Simulation summary

We ran MACE-MPA-0 (machine-learned potential) on AgBrClNa (R3m) (+3% (0001) biaxial strain, out-of-plane dimension fixed) and found that its lowest zone-center optical phonon frequency (negative if imaginary) is 13.18 1/cm.
When Heusler Fe₂SnTi (biaxially strained by -0.5% in the (001) plane) is calculated with DFT (PBEsol), the lowest zone-center optical phonon frequency (negative if imaginary) is 233.5 1/cm.
We ran PET-MAD-S 1.6+D3(BJ) (machine-learned potential) on Ga₄S₂SeTe (P3m1) and found that its lowest zone-center optical phonon frequency (negative if imaginary) is 21.44 1/cm.
When CO₂Sn₂ (I-4m2) is calculated with MACE-MPA-0+D3(BJ) (machine-learned potential), the lowest zone-center optical phonon frequency (negative if imaginary) is 98.54 1/cm.
We ran DFT (PBEsol) on CdZnGa4O8 (F-43m) and found that its lowest zone-center optical phonon frequency (negative if imaginary) is 125.7 1/cm, its mean clamped-ion dielectric constant is 4.389, its long-wavelength refractive index n_∞ averaged over polarisation directions is 2.095 and its birefringence (n_e − n_o) is 0.000.
When 1T-TiSe2 (P-3m1) (at 6 GPa) is calculated with rev-vdW-DF2, the lowest zone-center optical phonon frequency (negative if imaginary) is 147.9 1/cm.
We ran DFT (PBEsol) on Cd₂Rh (P4/mmm) and found that its lowest zone-center optical phonon frequency (negative if imaginary) is 81.42 1/cm.
We ran RPBE on AsAuSr (P6₃/mmc) (biaxially strained by +3% in the (10-10) plane) (remark: doubtful: the k-mesh, or the interpolation on it, may be too coarse) and found that its lowest zone-center optical phonon frequency (negative if imaginary) is 37.46 1/cm.